Relaxed structures from a DFT study of PtF6 adsorbed on Si-terminated PtSi(011) (axes b < a < c) precovered with 3.8 N(CH3)2 per nm²

They can include metastable forms and reference structures, such as a clean host or a free molecule. Learned potentials proposed many of the starting structures, and made any amorphous part.

A slab (C12F6H36N6Pt49Si48, net moment 0.1 μB), relaxed in rev-vdW-DF2 with the first 48 atoms held:
157
Lattice="13.2958 0 0 -5.9615 11.8844 0 0 0 25" pbc="T T F"
Si 6.135 1.099 6
Si 12.101 1.52 6
Si 1.321 4.07 6
Si 7.286 4.491 6
Si -3.494 7.041 6
Si 2.472 7.462 6
Si 4.988 10.012 6
Si -2.342 10.433 6
Pt 3.877 0.831 6.859
Pt 8.06 2.352 6.859
Pt -0.938 3.802 6.859
Pt 3.245 5.323 6.859
Pt 7.544 6.773 6.859
Pt -1.569 8.294 6.859
Pt 2.729 9.744 6.859
Pt 6.912 11.265 6.859
Pt 10.164 0.376 7.21
Pt 1.167 1.826 7.21
Pt 5.35 3.347 7.21
Pt 9.648 4.797 7.21
Pt 0.535 6.318 7.21
Pt 4.834 7.768 7.21
Pt -4.279 9.289 7.21
Pt 0.019 10.739 7.21
Si 7.906 0.108 8.069
Si 10.422 2.658 8.069
Si 3.091 3.079 8.069
Si 5.607 5.629 8.069
Si -1.723 6.051 8.069
Si 0.793 8.601 8.069
Si 6.758 9.022 8.069
Si -4.021 11.572 8.069
Si 4.608 0.151 9.099
Si 7.124 2.701 9.099
Si -0.206 3.122 9.099
Si 2.31 5.672 9.099
Si 8.275 6.093 9.099
Si -2.505 8.643 9.099
Si 3.461 9.065 9.099
Si 5.977 11.615 9.099
Pt 0.567 0.984 9.958
Pt 4.866 2.433 9.958
Pt 9.049 3.955 9.958
Pt 0.051 5.405 9.958
Pt 4.234 6.926 9.958
Pt 8.533 8.376 9.958
Pt -0.58 9.897 9.958
Pt 3.719 11.347 9.958
Pt 6.948 0.457 10.232
Pt 6.358 4.925 10.246
Pt 11.184 1.954 10.262
Pt 2.116 3.444 10.26
Pt -2.693 6.411 10.265
Pt 1.548 7.894 10.251
Pt 5.783 9.382 10.266
Pt -3.27 10.868 10.264
Si 2.845 1.303 11.077
Si 8.938 1.642 11.059
Si -1.96 4.269 11.072
Si 4.108 4.626 11.083
Si 6.506 7.24 11.087
Si -0.692 7.583 11.079
Si 1.739 10.19 11.1
Si 7.781 10.557 11.082
Si -0.446 1.199 12.303
Si 5.495 1.618 12.284
Si 8.028 4.172 12.291
Si 0.715 4.624 12.303
Si 3.203 7.161 12.342
Si 9.158 7.561 12.29
Si -1.647 10.104 12.259
Si 4.379 10.539 12.29
Pt 0.362 11.286 12.92
Pt 10.493 0.993 13.041
Pt 5.678 3.919 13.004
Pt 3.545 0.405 13.149
Pt 7.818 1.886 13.103
Pt 1.521 2.389 13.066
Pt 10.003 5.341 13.051
Pt 0.856 6.944 13.059
Pt 5.194 8.319 13.08
Pt -3.967 9.857 13.051
Pt -1.216 3.409 13.157
Pt 3.002 4.866 13.172
Pt 7.232 6.343 13.152
Pt -1.834 7.808 13.152
Pt 2.413 9.396 13.236
Pt 6.67 10.809 13.159
Si 0.081 9.123 14.046
Si 3.79 2.717 14.119
Si 9.813 3.116 14.124
Si 1.316 0.137 14.154
Si -1.059 5.686 14.157
Si 4.987 6.056 14.156
Si 7.444 8.672 14.156
Si 2.684 11.643 14.261
F 3.938 11.028 15.345
F -0.414 9.473 15.542
F 7.785 0.202 15.585
H 5.842 1.429 15.623
H -3.677 7.581 15.64
H 12.571 1.31 15.72
N 4.032 2.497 15.806
N 9.621 3.221 15.829
H -0.09 3.567 15.779
H 8.879 5.19 15.789
N 7.706 8.447 15.84
N 1.067 0.212 15.852
H 6.465 4.592 15.948
N -0.818 5.546 15.852
N 4.847 5.939 15.861
F 2.208 8.958 15.85
H 3.049 7.039 16.029
H 10.294 1.249 16.222
H -3.194 10.902 16.243
H 2.419 3.748 16.283
H -1.407 7.535 16.268
H 5.709 8.999 16.29
C 5.07 1.643 16.371
C 8.925 7.911 16.426
C -0.139 0.757 16.468
C -0.319 4.353 16.512
C 9.222 4.438 16.512
C 5.817 5.169 16.622
H 4.67 0.678 16.727
C 9.871 2.111 16.746
C 3.015 2.949 16.742
C 3.762 6.497 16.66
C -0.899 6.694 16.752
C 6.646 8.73 16.801
C -4.03 11.378 16.778
H 6.552 11.851 16.893
H 2.329 2.138 17.037
H 0.601 4.59 17.076
H 10.067 4.864 17.083
H 0.103 7.034 17.07
H 8.685 7.05 17.073
H -3.852 8.658 17.05
Pt 3.394 9.977 17.068
H 5.553 2.148 17.227
H -1.059 3.959 17.232
H 8.406 4.223 17.224
H 3.227 5.692 17.193
H 6.449 5.824 17.248
H 0.127 1.451 17.287
H 8.946 1.79 17.251
H 5.301 4.464 17.294
H -4.597 10.603 17.315
H 4.139 7.202 17.417
H 6.449 7.852 17.437
H 2.35 0.176 17.539
H 10.595 2.421 17.521
H 6.907 9.569 17.468
H 3.488 3.347 17.656
H -1.475 6.416 17.654
F 4.614 11.034 18.139
F 2.902 8.927 18.592

A slab (C12F6H36N6Pt49Si48), relaxed in rev-vdW-DF2 with the first 48 atoms held:
157
Lattice="13.2958 0 0 -5.9615 11.8844 0 0 0 25" pbc="T T F"
Si 6.135 1.099 6
Si 12.101 1.52 6
Si 1.321 4.07 6
Si 7.286 4.491 6
Si -3.494 7.041 6
Si 2.472 7.462 6
Si 4.988 10.012 6
Si -2.342 10.433 6
Pt 3.877 0.831 6.859
Pt 8.06 2.352 6.859
Pt -0.938 3.802 6.859
Pt 3.245 5.323 6.859
Pt 7.544 6.773 6.859
Pt -1.569 8.294 6.859
Pt 2.729 9.744 6.859
Pt 6.912 11.265 6.859
Pt 10.164 0.376 7.21
Pt 1.167 1.826 7.21
Pt 5.35 3.347 7.21
Pt 9.648 4.797 7.21
Pt 0.535 6.318 7.21
Pt 4.834 7.768 7.21
Pt -4.279 9.289 7.21
Pt 0.019 10.739 7.21
Si 7.906 0.108 8.069
Si 10.422 2.658 8.069
Si 3.091 3.079 8.069
Si 5.607 5.629 8.069
Si -1.723 6.051 8.069
Si 0.793 8.601 8.069
Si 6.758 9.022 8.069
Si -4.021 11.572 8.069
Si 4.608 0.151 9.099
Si 7.124 2.701 9.099
Si -0.206 3.122 9.099
Si 2.31 5.672 9.099
Si 8.275 6.093 9.099
Si -2.505 8.643 9.099
Si 3.461 9.065 9.099
Si 5.977 11.615 9.099
Pt 0.567 0.984 9.958
Pt 4.866 2.433 9.958
Pt 9.049 3.955 9.958
Pt 0.051 5.405 9.958
Pt 4.234 6.926 9.958
Pt 8.533 8.376 9.958
Pt -0.58 9.897 9.958
Pt 3.719 11.347 9.958
Pt 6.945 0.448 10.238
Pt 1.541 7.893 10.232
Pt 5.787 9.383 10.239
Pt 11.183 1.955 10.263
Pt 2.117 3.442 10.275
Pt 6.362 4.929 10.252
Pt -2.687 6.417 10.283
Pt -3.269 10.861 10.259
Si 2.841 1.298 11.073
Si 8.934 1.648 11.052
Si -1.955 4.269 11.079
Si 4.113 4.628 11.075
Si 6.523 7.239 11.084
Si -0.699 7.598 11.101
Si 1.705 10.177 11.115
Si 7.783 10.555 11.08
Si -0.428 1.2 12.303
Si 5.491 1.634 12.276
Si 8.042 4.196 12.277
Si 0.715 4.588 12.297
Si 3.19 7.156 12.322
Si 9.175 7.553 12.312
Si -1.629 10.106 12.257
Si 4.366 10.535 12.312
Pt 0.848 6.893 12.948
Pt 10.499 0.986 13.044
Pt 5.692 3.928 13.013
Pt 5.206 8.321 12.987
Pt 0.35 11.333 12.996
Pt 3.56 0.404 13.132
Pt 7.802 1.935 13.106
Pt 1.541 2.373 13.105
Pt 10.014 5.343 13.073
Pt -3.968 9.847 13.051
Pt -1.21 3.394 13.159
Pt 3.009 4.844 13.16
Pt 7.237 6.349 13.172
Pt -1.799 7.84 13.213
Pt 2.362 9.397 13.237
Pt 6.666 10.811 13.154
Si 2.587 11.703 14.013
Si 1.341 0.125 14.146
Si 3.827 2.724 14.145
Si 9.844 3.114 14.146
Si 4.961 6.071 14.119
Si -1.051 5.703 14.163
Si 7.402 8.677 14.152
Si -0.03 9.156 14.33
F -0.952 9.984 15.413
H 6.183 1.773 15.518
F 3.281 9.079 15.46
F 2.663 11.753 15.616
H 2.667 6.557 15.738
F 0.682 8.278 15.653
H -0.426 1.542 15.829
N 4.197 2.448 15.807
H 0.261 3.779 15.752
N 4.712 6.041 15.815
N 1.166 0.168 15.854
N 9.666 3.164 15.854
H 8.808 5.077 15.857
N -0.834 5.572 15.861
H 9.267 7.449 15.859
N 7.463 8.532 15.863
H 5.589 9.505 16.093
H -3.332 10.548 16.115
H 10.531 1.263 16.179
H 6.691 5.46 16.175
C 5.388 1.739 16.276
H -1.785 7.416 16.281
H 2.287 3.087 16.425
H 5.173 0.678 16.503
C 0.093 0.876 16.533
C -0.128 4.479 16.505
C 3.423 6.231 16.463
C 9.053 4.271 16.56
C 8.516 7.821 16.571
C 10.053 2.072 16.741
C 5.725 5.481 16.69
C 6.348 8.987 16.695
C -4.035 11.149 16.708
C 3.19 2.623 16.843
C -1.295 6.586 16.807
H 3.078 5.291 16.926
H 12.648 0.171 16.953
H 5.47 4.447 16.984
Pt 2.004 9.21 16.996
H 8.134 3.942 17.078
H 0.716 4.866 17.104
H 8.106 6.964 17.131
H 5.769 2.216 17.197
H -0.798 3.921 17.186
H 5.847 8.141 17.192
H 2.913 1.661 17.297
H 9.18 1.651 17.267
H 9.743 4.672 17.324
H 3.494 7 17.252
H 9.029 8.473 17.299
H -4.713 10.478 17.255
H 0.49 1.487 17.365
H -0.459 7.002 17.392
H 10.765 2.449 17.499
H -2.022 6.144 17.512
H 6.701 9.673 17.484
H -3.451 11.708 17.461
H 5.822 6.084 17.611
H 3.578 3.27 17.65
F 3.328 10.013 18.124
F 0.699 9.239 18.409

A slab (C12F6H36N6Pt49Si48, net moment 0.9 μB), relaxed in rev-vdW-DF2 with the first 48 atoms held:
157
Lattice="13.2958 0 0 -5.9615 11.8844 0 0 0 25" pbc="T T F"
Si 6.135 1.099 6
Si 12.101 1.52 6
Si 1.321 4.07 6
Si 7.286 4.491 6
Si -3.494 7.041 6
Si 2.472 7.462 6
Si 4.988 10.012 6
Si -2.342 10.433 6
Pt 3.877 0.831 6.859
Pt 8.06 2.352 6.859
Pt -0.938 3.802 6.859
Pt 3.245 5.323 6.859
Pt 7.544 6.773 6.859
Pt -1.569 8.294 6.859
Pt 2.729 9.744 6.859
Pt 6.912 11.265 6.859
Pt 10.164 0.376 7.21
Pt 1.167 1.826 7.21
Pt 5.35 3.347 7.21
Pt 9.648 4.797 7.21
Pt 0.535 6.318 7.21
Pt 4.834 7.768 7.21
Pt -4.279 9.289 7.21
Pt 0.019 10.739 7.21
Si 7.906 0.108 8.069
Si 10.422 2.658 8.069
Si 3.091 3.079 8.069
Si 5.607 5.629 8.069
Si -1.723 6.051 8.069
Si 0.793 8.601 8.069
Si 6.758 9.022 8.069
Si -4.021 11.572 8.069
Si 4.608 0.151 9.099
Si 7.124 2.701 9.099
Si -0.206 3.122 9.099
Si 2.31 5.672 9.099
Si 8.275 6.093 9.099
Si -2.505 8.643 9.099
Si 3.461 9.065 9.099
Si 5.977 11.615 9.099
Pt 0.567 0.984 9.958
Pt 4.866 2.433 9.958
Pt 9.049 3.955 9.958
Pt 0.051 5.405 9.958
Pt 4.234 6.926 9.958
Pt 8.533 8.376 9.958
Pt -0.58 9.897 9.958
Pt 3.719 11.347 9.958
Pt 6.947 0.454 10.249
Pt 6.354 4.926 10.248
Pt 1.547 7.887 10.242
Pt 11.191 1.959 10.269
Pt 2.116 3.447 10.272
Pt -2.69 6.406 10.263
Pt 5.785 9.382 10.251
Pt -3.27 10.867 10.263
Si 8.942 1.65 11.04
Si 2.837 1.305 11.074
Si -1.959 4.27 11.101
Si 4.109 4.623 11.093
Si 6.51 7.24 11.078
Si -0.692 7.578 11.077
Si 1.731 10.179 11.095
Si 7.782 10.559 11.084
Si -0.443 1.208 12.305
Si 5.474 1.627 12.266
Si 8.043 4.195 12.28
Si 0.701 4.605 12.319
Si 3.213 7.14 12.335
Si 9.168 7.56 12.299
Si -1.632 10.109 12.263
Si 4.389 10.527 12.299
Pt 10.494 0.963 13.029
Pt 5.685 3.914 13.019
Pt 0.878 6.936 13.043
Pt 5.205 8.315 13.041
Pt 0.373 11.316 12.986
Pt 3.549 0.4 13.137
Pt 7.798 1.921 13.09
Pt 1.519 2.381 13.089
Pt 10.014 5.361 13.076
Pt 7.232 6.343 13.145
Pt -3.961 9.856 13.062
Pt -1.249 3.402 13.207
Pt 3.012 4.845 13.195
Pt -1.815 7.826 13.159
Pt 2.423 9.385 13.233
Pt 6.677 10.811 13.163
Si 0.109 9.1 14.05
Si 3.804 2.698 14.148
Si 4.985 6.06 14.147
Si 7.433 8.665 14.144
Si 2.607 11.702 14.053
Si 1.329 0.137 14.16
Si 9.761 3.087 14.15
Si -1.049 5.702 14.166
H 5.814 1.142 15.533
F -0.209 9.373 15.603
F 2.586 11.847 15.647
H -0.607 1.424 15.726
H 0.55 3.978 15.734
H 9.447 7.427 15.677
F 3.37 9.239 15.7
N 4.123 2.387 15.815
H 7.395 2.925 15.781
N 9.493 3.103 15.844
N 7.607 8.431 15.834
N 1.089 0.189 15.859
N -0.723 5.653 15.85
N 4.882 6.01 15.856
H 6.836 5.245 16.034
H 2.952 6.858 16.01
H 11.551 3.241 16.243
H -1.786 7.436 16.239
H 5.694 9.265 16.196
H -3.272 10.743 16.221
C 5.066 1.381 16.3
H 2.573 3.657 16.439
C 0.266 4.769 16.443
C 8.726 7.735 16.446
C -0.075 0.822 16.474
C 8.219 2.88 16.506
H 4.56 0.44 16.579
C 5.909 5.317 16.618
C 3.73 6.42 16.645
H 1.164 5.344 16.726
C 6.529 8.81 16.743
C 3.185 2.839 16.832
C 10.605 3.122 16.782
C -1.162 6.704 16.767
C -4.079 11.256 16.765
H 12.512 0.076 16.877
H 5.59 4.294 16.883
H 8.203 1.894 17
H 8.385 6.828 16.977
H 5.589 1.761 17.195
H 2.513 2.028 17.159
H 3.312 5.564 17.2
H -0.298 7.238 17.195
H -4.049 8.377 17.178
H 0.238 1.486 17.3
H 8.058 3.655 17.278
H 6.147 7.931 17.285
H -4.705 10.5 17.261
H 10.635 2.177 17.355
H -0.131 4.294 17.359
H 4.019 7.186 17.383
H 10.5 3.963 17.492
H 6.876 9.536 17.497
H 6.122 5.863 17.554
H -1.755 6.262 17.589
F 1.624 8.332 17.611
Pt 3.008 9.67 17.601
F 4.422 10.98 17.552
H -3.624 11.878 17.557
H 3.732 3.207 17.718
F 2.7 10.054 19.439

A slab (C12F6H36N6Pt49Si48), relaxed in rev-vdW-DF2 with the first 48 atoms held:
157
Lattice="13.2958 0 0 -5.9615 11.8844 0 0 0 25" pbc="T T F"
Si 6.135 1.099 6
Si 12.101 1.52 6
Si 1.321 4.07 6
Si 7.286 4.491 6
Si -3.494 7.041 6
Si 2.472 7.462 6
Si 4.988 10.012 6
Si -2.342 10.433 6
Pt 3.877 0.831 6.859
Pt 8.06 2.352 6.859
Pt -0.938 3.802 6.859
Pt 3.245 5.323 6.859
Pt 7.544 6.773 6.859
Pt -1.569 8.294 6.859
Pt 2.729 9.744 6.859
Pt 6.912 11.265 6.859
Pt 10.164 0.376 7.21
Pt 1.167 1.826 7.21
Pt 5.35 3.347 7.21
Pt 9.648 4.797 7.21
Pt 0.535 6.318 7.21
Pt 4.834 7.768 7.21
Pt -4.279 9.289 7.21
Pt 0.019 10.739 7.21
Si 7.906 0.108 8.069
Si 10.422 2.658 8.069
Si 3.091 3.079 8.069
Si 5.607 5.629 8.069
Si -1.723 6.051 8.069
Si 0.793 8.601 8.069
Si 6.758 9.022 8.069
Si -4.021 11.572 8.069
Si 4.608 0.151 9.099
Si 7.124 2.701 9.099
Si -0.206 3.122 9.099
Si 2.31 5.672 9.099
Si 8.275 6.093 9.099
Si -2.505 8.643 9.099
Si 3.461 9.065 9.099
Si 5.977 11.615 9.099
Pt 0.567 0.984 9.958
Pt 4.866 2.433 9.958
Pt 9.049 3.955 9.958
Pt 0.051 5.405 9.958
Pt 4.234 6.926 9.958
Pt 8.533 8.376 9.958
Pt -0.58 9.897 9.958
Pt 3.719 11.347 9.958
Pt 6.932 0.468 10.243
Pt 1.547 7.889 10.248
Pt 11.179 1.956 10.266
Pt 2.121 3.439 10.271
Pt 6.362 4.927 10.271
Pt -2.694 6.409 10.271
Pt 5.792 9.381 10.258
Pt -3.266 10.864 10.258
Si 1.707 10.207 11.041
Si 2.845 1.295 11.091
Si 8.929 1.654 11.07
Si -1.96 4.266 11.082
Si 4.121 4.609 11.095
Si 6.521 7.236 11.089
Si -0.693 7.577 11.074
Si 7.789 10.556 11.086
Si -0.425 1.199 12.303
Si 5.51 1.639 12.299
Si 8.014 4.169 12.294
Si 0.718 4.586 12.303
Si 3.222 7.118 12.298
Si 9.159 7.551 12.3
Si -1.625 10.106 12.277
Si 4.392 10.534 12.273
Pt 10.508 0.97 13.048
Pt 0.871 6.9 13.041
Pt 5.192 8.325 13.042
Pt 0.388 11.295 13.012
Pt 1.545 2.366 13.102
Pt 5.68 3.933 13.081
Pt 9.991 5.328 13.063
Pt 2.422 9.317 13.117
Pt -3.959 9.845 13.056
Pt 3.584 0.402 13.156
Pt 7.819 1.888 13.152
Pt -1.22 3.394 13.169
Pt 3.009 4.851 13.177
Pt 7.227 6.359 13.183
Pt -1.819 7.806 13.154
Pt 6.679 10.813 13.166
Si 0.139 9.06 14.02
Si 2.644 11.613 14.015
Si 1.352 0.117 14.163
Si 3.815 2.724 14.171
Si 9.825 3.105 14.153
Si -1.069 5.681 14.17
Si 4.966 6.114 14.171
Si 7.41 8.68 14.168
H 3.028 7.642 15.643
F -0.121 9.262 15.588
F 2.907 11.363 15.576
H 6.08 1.815 15.698
N 9.584 3.158 15.849
H -0.025 3.667 15.837
H 8.599 5.016 15.816
N 4.629 6.269 15.847
H 9.286 7.39 15.832
N 1.19 0.138 15.871
H -0.484 1.414 15.864
N 4.076 2.485 15.85
N -0.891 5.582 15.871
N 7.525 8.546 15.875
H -3.18 10.644 16.109
H 10.452 1.258 16.175
H -1.707 7.504 16.217
H 5.702 9.59 16.174
H 2.071 2.972 16.262
H 6.112 4.845 16.315
C 5.278 1.893 16.445
C 3.494 7.006 16.408
C 8.972 4.278 16.54
C 0.088 0.789 16.565
C -0.274 4.46 16.555
C 8.557 7.778 16.557
C 9.941 2.05 16.736
C 6.459 9.035 16.746
C -3.908 11.201 16.716
H 5.079 0.885 16.847
C 2.998 2.73 16.797
C 5.376 5.486 16.82
H 2.726 6.314 16.796
C -1.188 6.705 16.762
H 12.691 0.052 17.007
H 0.649 4.782 17.071
H 8.115 6.925 17.099
H 9.052 1.612 17.221
H 8.133 3.925 17.166
H 9.703 4.777 17.202
H -0.274 7.135 17.206
H 3.809 7.659 17.238
H 5.641 2.516 17.28
H -0.959 4.043 17.317
H 5.955 8.202 17.259
H -4.197 8.398 17.292
H -4.507 10.483 17.296
H 0.463 1.431 17.382
H 2.827 1.848 17.43
H 4.704 4.845 17.412
H -3.341 11.815 17.434
H 10.624 2.417 17.524
H 3.239 3.573 17.469
H 5.909 6.143 17.531
H 6.865 9.702 17.525
H -1.845 6.359 17.581
F 7.469 0.428 18.177
F 1.248 8.468 18.193
F 3.29 10.228 18.227
Pt 1.377 10.389 18.196
F -0.535 10.557 18.151

A slab (C12F6H36N6Pt49Si48, net moment 1.1 μB), relaxed in rev-vdW-DF2 with the first 48 atoms held:
157
Lattice="13.2958 0 0 -5.9615 11.8844 0 0 0 25" pbc="T T F"
Si 6.135 1.099 6
Si 12.101 1.52 6
Si 1.321 4.07 6
Si 7.286 4.491 6
Si -3.494 7.041 6
Si 2.472 7.462 6
Si 4.988 10.012 6
Si -2.342 10.433 6
Pt 3.877 0.831 6.859
Pt 8.06 2.352 6.859
Pt -0.938 3.802 6.859
Pt 3.245 5.323 6.859
Pt 7.544 6.773 6.859
Pt -1.569 8.294 6.859
Pt 2.729 9.744 6.859
Pt 6.912 11.265 6.859
Pt 10.164 0.376 7.21
Pt 1.167 1.826 7.21
Pt 5.35 3.347 7.21
Pt 9.648 4.797 7.21
Pt 0.535 6.318 7.21
Pt 4.834 7.768 7.21
Pt -4.279 9.289 7.21
Pt 0.019 10.739 7.21
Si 7.906 0.108 8.069
Si 10.422 2.658 8.069
Si 3.091 3.079 8.069
Si 5.607 5.629 8.069
Si -1.723 6.051 8.069
Si 0.793 8.601 8.069
Si 6.758 9.022 8.069
Si -4.021 11.572 8.069
Si 4.608 0.151 9.099
Si 7.124 2.701 9.099
Si -0.206 3.122 9.099
Si 2.31 5.672 9.099
Si 8.275 6.093 9.099
Si -2.505 8.643 9.099
Si 3.461 9.065 9.099
Si 5.977 11.615 9.099
Pt 0.567 0.984 9.958
Pt 4.866 2.433 9.958
Pt 9.049 3.955 9.958
Pt 0.051 5.405 9.958
Pt 4.234 6.926 9.958
Pt 8.533 8.376 9.958
Pt -0.58 9.897 9.958
Pt 3.719 11.347 9.958
Pt 6.932 0.468 10.244
Pt 1.547 7.889 10.248
Pt 11.179 1.956 10.267
Pt 2.121 3.439 10.271
Pt 6.362 4.927 10.271
Pt -2.694 6.409 10.272
Pt 5.792 9.381 10.259
Pt -3.266 10.864 10.258
Si 1.707 10.207 11.041
Si 2.845 1.295 11.091
Si 8.929 1.653 11.07
Si -1.96 4.266 11.082
Si 4.121 4.609 11.094
Si 6.521 7.236 11.089
Si -0.693 7.577 11.075
Si 7.789 10.556 11.086
Si -0.426 1.199 12.302
Si 5.51 1.638 12.298
Si 8.015 4.169 12.294
Si 0.718 4.587 12.303
Si 3.222 7.118 12.298
Si 9.159 7.551 12.3
Si -1.625 10.106 12.277
Si 4.391 10.534 12.273
Pt 0.871 6.9 13.043
Pt 5.193 8.325 13.043
Pt 0.388 11.295 13.013
Pt 10.507 0.969 13.05
Pt 1.545 2.366 13.101
Pt 5.68 3.932 13.081
Pt 9.991 5.329 13.063
Pt 2.422 9.317 13.117
Pt -3.959 9.845 13.057
Pt 3.584 0.402 13.156
Pt 7.818 1.887 13.152
Pt -1.22 3.394 13.169
Pt 3.008 4.851 13.177
Pt 7.228 6.359 13.183
Pt -1.818 7.807 13.156
Pt 6.678 10.813 13.165
Si 0.14 9.06 14.022
Si 2.643 11.612 14.016
Si 1.351 0.117 14.162
Si 3.814 2.724 14.17
Si 9.825 3.106 14.152
Si -1.069 5.68 14.17
Si 4.966 6.113 14.17
Si 7.41 8.68 14.168
H 3.03 7.638 15.647
F -0.113 9.264 15.592
F 2.9 11.364 15.58
H 6.073 1.808 15.701
N 4.073 2.487 15.85
N 9.585 3.161 15.849
H -0.04 3.659 15.838
H 8.606 5.022 15.816
N 4.633 6.266 15.847
H 9.291 7.396 15.832
N 1.187 0.142 15.87
H -0.491 1.411 15.858
N -0.894 5.58 15.872
N 7.527 8.548 15.875
H -3.179 10.654 16.113
H 10.445 1.257 16.176
H -1.698 7.506 16.218
H 5.702 9.589 16.173
H 2.069 2.984 16.257
H 6.117 4.843 16.311
C 5.271 1.891 16.447
C 3.497 7.001 16.41
C 8.977 4.284 16.539
C 0.083 0.792 16.562
C -0.283 4.455 16.555
C 8.561 7.783 16.557
C 9.939 2.053 16.737
C 6.46 9.035 16.745
C -3.912 11.208 16.718
H 5.066 0.884 16.849
C 2.994 2.739 16.794
C 5.383 5.484 16.818
H 2.729 6.307 16.797
C -1.182 6.705 16.762
H 12.689 0.053 17.006
H 0.644 4.771 17.07
H 8.121 6.929 17.101
H 9.049 1.62 17.224
H 8.138 3.934 17.166
H 9.711 4.781 17.201
H -0.265 7.129 17.205
H 3.812 7.652 17.241
H 5.637 2.513 17.281
H -0.969 4.042 17.319
H 5.957 8.202 17.259
H -4.194 8.405 17.291
H -4.509 10.487 17.295
H 0.455 1.438 17.376
H 2.817 1.859 17.429
H 4.713 4.843 17.412
H -3.35 11.824 17.439
H 10.626 2.417 17.522
H 3.237 3.583 17.465
H 5.918 6.141 17.527
H 6.865 9.703 17.525
H -1.84 6.363 17.583
F 7.468 0.43 18.205
F 1.261 8.476 18.213
F 3.29 10.242 18.248
Pt 1.382 10.394 18.219
F -0.526 10.551 18.177

A slab (C12F6H36N6Pt49Si48, net moment 0.9 μB), relaxed in rev-vdW-DF2 with the first 48 atoms held:
157
Lattice="13.2958 0 0 -5.9615 11.8844 0 0 0 27.5" pbc="T T F"
Si 6.135 1.099 6
Si 12.101 1.52 6
Si 1.321 4.07 6
Si 7.286 4.491 6
Si -3.494 7.041 6
Si 2.472 7.462 6
Si 4.988 10.012 6
Si -2.342 10.433 6
Pt 3.877 0.831 6.859
Pt 8.06 2.352 6.859
Pt -0.938 3.802 6.859
Pt 3.245 5.323 6.859
Pt 7.544 6.773 6.859
Pt -1.569 8.294 6.859
Pt 2.729 9.744 6.859
Pt 6.912 11.265 6.859
Pt 10.164 0.376 7.21
Pt 1.167 1.826 7.21
Pt 5.35 3.347 7.21
Pt 9.648 4.797 7.21
Pt 0.535 6.318 7.21
Pt 4.834 7.768 7.21
Pt -4.279 9.289 7.21
Pt 0.019 10.739 7.21
Si 7.906 0.108 8.069
Si 10.422 2.658 8.069
Si 3.091 3.079 8.069
Si 5.607 5.629 8.069
Si -1.723 6.051 8.069
Si 0.793 8.601 8.069
Si 6.758 9.022 8.069
Si -4.021 11.572 8.069
Si 4.608 0.151 9.099
Si 7.124 2.701 9.099
Si -0.206 3.122 9.099
Si 2.31 5.672 9.099
Si 8.275 6.093 9.099
Si -2.505 8.643 9.099
Si 3.461 9.065 9.099
Si 5.977 11.615 9.099
Pt 0.567 0.984 9.958
Pt 4.866 2.433 9.958
Pt 9.049 3.955 9.958
Pt 0.051 5.405 9.958
Pt 4.234 6.926 9.958
Pt 8.533 8.376 9.958
Pt -0.58 9.897 9.958
Pt 3.719 11.347 9.958
Pt 6.942 0.453 10.231
Pt 1.546 7.887 10.246
Pt 11.185 1.954 10.276
Pt 2.116 3.444 10.271
Pt 6.36 4.929 10.254
Pt -2.692 6.412 10.274
Pt 5.786 9.383 10.252
Pt -3.271 10.865 10.261
Si 2.836 1.301 11.08
Si 8.936 1.646 11.051
Si -1.959 4.269 11.077
Si 4.11 4.624 11.082
Si 6.511 7.242 11.086
Si -0.691 7.581 11.084
Si 1.729 10.182 11.086
Si 7.781 10.557 11.085
Si -0.439 1.201 12.306
Si 5.476 1.639 12.273
Si 8.03 4.191 12.278
Si 0.716 4.614 12.302
Si 3.208 7.152 12.33
Si 9.164 7.558 12.295
Si -1.646 10.104 12.263
Si 4.384 10.538 12.307
Pt 5.678 3.931 13.02
Pt 5.204 8.322 13.042
Pt 0.357 11.313 12.957
Pt 3.556 0.405 13.146
Pt 10.482 0.973 13.081
Pt 7.785 1.922 13.09
Pt 1.531 2.38 13.101
Pt 10.005 5.338 13.065
Pt 0.869 6.935 13.058
Pt -3.966 9.854 13.058
Pt -1.214 3.4 13.162
Pt 3.003 4.86 13.17
Pt 7.235 6.351 13.163
Pt -1.822 7.815 13.168
Pt 2.413 9.383 13.222
Pt 6.674 10.816 13.168
Si 0.1 9.104 14.043
Si 2.568 11.694 14.045
Si 3.809 2.73 14.147
Si 9.829 3.115 14.147
Si 4.978 6.071 14.146
Si 1.335 0.136 14.161
Si -1.061 5.686 14.167
Si 7.43 8.672 14.154
H 6.107 1.721 15.555
F -0.21 9.406 15.593
F 2.4 11.824 15.635
F 3.369 9.29 15.715
H -0.539 1.437 15.821
N 4.141 2.46 15.814
H 0.028 3.652 15.8
H 8.896 5.148 15.837
N 4.762 6.023 15.842
H 9.41 7.448 15.791
N 1.138 0.167 15.866
N 9.658 3.193 15.852
N -0.839 5.57 15.863
H 2.869 6.968 15.873
N 7.583 8.494 15.853
H 6.601 5.036 16.09
H -3.267 10.647 16.144
H 10.373 1.223 16.197
H -1.601 7.506 16.238
H 5.725 9.463 16.16
C 5.309 1.736 16.311
H 2.241 3.171 16.368
C 0.013 0.811 16.535
C -0.217 4.439 16.527
C 3.531 6.394 16.53
C 8.666 7.794 16.522
H 5.064 0.69 16.57
C 9.21 4.379 16.554
C 9.974 2.082 16.746
C 5.728 5.337 16.683
C 6.48 8.9 16.721
C -4.024 11.191 16.728
C 3.118 2.695 16.823
C -1.055 6.707 16.756
H 2.995 5.497 16.887
H 12.606 0.069 16.953
H 0.71 4.758 17.037
H 5.288 4.429 17.127
H 8.28 6.922 17.078
H -0.103 7.125 17.126
H 5.705 2.228 17.216
H 8.364 4.133 17.222
H 10.021 4.796 17.178
H 5.982 8.027 17.172
H -4.664 10.464 17.247
H 9.082 1.743 17.295
H 2.799 1.756 17.298
H -0.891 4.012 17.292
H -4.12 8.448 17.251
H 0.372 1.452 17.362
H 3.756 7.028 17.402
H 10.729 2.405 17.485
H 6.062 5.988 17.511
H 6.841 9.54 17.544
F 4.462 11.024 17.527
H -3.502 11.78 17.503
H 3.502 3.357 17.62
H -1.659 6.384 17.624
Pt 3.036 9.725 17.618
F 1.627 8.417 17.667
F 2.771 10.128 19.458
